{"compound": "O vacancy near the interface of monoclinic-phase HfO2(001) on an amorphous SiO2 layer", "system": "distance to interface 1 = 3.4 Å, in a-SiO2, Si coordination number 2", "method": "HSE06 hybrid DFT", "remark": "one site in one model", "net spin moment (charge state 0) [μB]": 0.00, "shortest distance across the vacancy, Si-Si (charge state 0) [Å]": 2.60}
{"compound": "H-decorated O dangling bond at an Hf–O–Hf site near the interface of monolayer WSe2 capped with amorphous HfO2", "system": "d_int = 1.5 Å (in a-HfO2, from interface #1)", "method": "HSE06+D3(BJ)", "remark": "one site in one model", "net spin moment (charge state 0) [μB]": 0.00}
{"compound": "H_i near the a-HfO2/a-InGa3Zn2O8 interface", "system": "on the a-HfO2 side, 3.8 Å from interface 2, bonds: 1 O at charge +1, 3 Hf at charge -1", "method": "HSE06 hybrid DFT", "remark": "one site in one model", "net spin moment (charge state 0) [μB]": 1, "length of the H atom's shortest bond, to Hf (charge state 0) [Å]": 2.272, "intrinsic atomic orbital (IAO) charge of the H atom (charge state 0) [e]": 0.01, "largest Hirshfeld spin of one atom, on H (charge state 0) [μB]": 0.40}
{"compound": "oxygen vacancy with incorporated fluorine near the interface between amorphous HfO2 and the amorphous In2O3 beneath it", "system": "d_int = 2.0 Å (in a-HfO2, from interface #1)", "method": "HSE06 hybrid DFT", "remark": "one site in one model", "net spin moment (charge state +1) [μB]": 0.00, "length of the F atom's shortest bond, to In (charge state +1) [Å]": 2.209, "intrinsic atomic orbital (IAO) charge of the F atom (charge state +1) [e]": -0.52}
{"compound": "V_O with H and F added, near the amorphous SiO2/amorphous InGaZnO4 interface", "system": "d_int = 5.6 Å (in a-SiO2, from interface #1)", "method": "HSE06 hybrid DFT", "remark": "one site in one model", "net spin moment (charge state 0) [μB]": 0.00}
{"compound": "a Ga dangling bond (backed by three N) with added OH near the interface of SiO2 on the polar faces of GaN", "system": "0.7 Å into the GaN from interface 1, the Ga face, (0001), of GaN against SiO2", "method": "HSE06 hybrid DFT", "remark": "one site in one model; the defect moves or rebonds away from this site", "net spin moment (charge state +2) [μB]": 0.00}
{"compound": "Se vacancy near the interface of h-BN on monolayer WSe2", "system": "depth 1.6 Å in the WSe2 monolayer from interface 2, 3 W neighbours", "method": "HSE06+D3(BJ)", "remark": "one site in one model", "net spin moment (charge state 0) [μB]": 0.00, "shortest distance across the vacancy, W-W (charge state 0) [Å]": 3.08}
{"compound": "Zn substituting for Hf near the a-HfO2/a-In3GaZn2O8 interface", "system": "distance to interface 2 = 5.8 Å, in a-HfO2, O coordination number 6", "method": "HSE06 hybrid DFT", "remark": "one site in one model", "net spin moment (charge state 0) [μB]": 0.00, "length of the Zn atom's shortest bond, to O (charge state 0) [Å]": 1.947, "intrinsic atomic orbital (IAO) charge of the Zn atom (charge state 0) [e]": 1.53}
{"compound": "H_i near the a-Al2O3/a-InGaZnO4 interface", "system": "on the a-Al2O3 side, 0.1 Å from interface 2, bonds: 1 O at charge +1, 1 Ga at charge -1", "method": "HSE06 hybrid DFT", "remark": "one site in one model", "net spin moment (charge state -1) [μB]": 0.00, "length of the H atom's shortest bond, to Ga (charge state -1) [Å]": 1.508, "intrinsic atomic orbital (IAO) charge of the H atom (charge state -1) [e]": -0.12}
{"compound": "a Ga vacancy with added 3 H near the interface of amorphous Al2O3 on amorphous InGa3Zn2O8", "system": "2.2 Å into the amorphous InGa3Zn2O8 from interface 1", "method": "HSE06 hybrid DFT", "remark": "one site in one model", "net spin moment (charge state +1) [μB]": 1, "largest Hirshfeld spin of one atom, on O (charge state +1) [μB]": 0.59}
{"compound": "V_O near the nitrided SiO2/polar-face 4H-SiC interface", "system": "nitrided SiO2/4H-SiC(0001) interface 1 (Si face), 0.9 Å into the a-SiO2, site coordinated by 2 Si", "method": "HSE06 hybrid DFT", "remark": "one site in one model", "net spin moment (charge state 0) [μB]": 0.00, "shortest distance across the vacancy, Si-Si (charge state 0) [Å]": 2.45}
{"compound": "N vacancy near the interface of a Si3N4 layer on the polar faces of Al0.25Ga0.75N", "system": "N-face (000-1) Al0.25Ga0.75N/a-Si3N4 interface 2, site 1.4 Å into the Si3N4, bonded to 3 Si", "method": "HSE06 hybrid DFT", "remark": "one site in one model", "net spin moment (charge state +1) [μB]": 0.00, "shortest distance across the vacancy, Si-Si (charge state +1) [Å]": 2.38}
{"compound": "an adatom of Fe on free-standing monolayer phosphorene", "method": "HSE06 hybrid DFT", "remark": "the same atoms are lower as another defect; such sites, shapes and spins missed their lab check", "net spin moment (charge +1) [μB]": 3, "distance from the Fe atom to its nearest neighbour, P (charge +1) [Å]": 2.27, "height of the Fe atom above the sheet's outer atomic plane (charge +1) [Å]": 1.14, "Bader charge of the Fe atom (charge +1) [e]": 0.64, "net spin moment (charge 0) [μB]": 4, "distance from the Fe atom to its nearest neighbour, P (charge 0) [Å]": 2.32}
{"compound": "Ga substituting for Hf near the a-HfO2/a-InGaZn4O7 interface", "system": "distance to interface 1 = 3.8 Å, in a-HfO2, O coordination number 7", "method": "HSE06 hybrid DFT", "remark": "one site in one model; its depth differs with its charge", "net spin moment (charge state +1) [μB]": 0.00, "length of the Ga atom's shortest bond, to O (charge state +1) [Å]": 1.81, "intrinsic atomic orbital (IAO) charge of the Ga atom (charge state +1) [e]": 1.06}
{"compound": "free-standing monolayer 2H-WSe2 with P replacing Se next to a vacancy of Se in the opposite Se plane", "method": "HSE06 hybrid DFT", "remark": "such sites, shapes and spins missed their lab check", "net spin moment (charge +1) [μB]": 0.0, "distance from the P atom to its nearest neighbour, W (charge +1) [Å]": 2.28, "Bader charge of the P atom (charge +1) [e]": -0.72, "net spin moment (charge 0) [μB]": 1, "distance from the P atom to its nearest neighbour, W (charge 0) [Å]": 2.34, "Bader charge of the P atom (charge 0) [e]": -0.66}
{"compound": "Si dangling bond (two Si and one O back bonds) near the interface of ZrO2 on Si(001) with a SiO2 interlayer", "system": "at a depth of 0.5 Å in Si, measured from interface 4 between its lower (001) face and SiO2", "method": "HSE06 hybrid DFT", "remark": "one site in one model", "net spin moment (charge state +1) [μB]": 0.00, "length of the Si atom's shortest bond, to O (charge state +1) [Å]": 1.595, "intrinsic atomic orbital (IAO) charge of the Si atom (charge state +1) [e]": 0.85}